According to PBEsol on rescaled r2SCAN geometries, O_i diffusion in orthorhombic TiSi2 (space group Cmcm, No. 63) (remark: not checked against measurements; reaching this path from the most stable site may cost more) has an E_m in the (010) plane (w/o ZPE) of 0.69 eV and a ZPE-corrected (010) in-plane migration barrier (ZPE from r2SCAN) of 0.67 eV.